DFT results

1. FePd2SeS (space group Ima2, No. 46): DFT (r2SCAN) (remark: doubtful: it includes the strain energy of another functional's geometry) enthalpy of mixing ΔH_mix from the Ibam end members FePd2Se2 and FePd2S2 14.51 meV per atom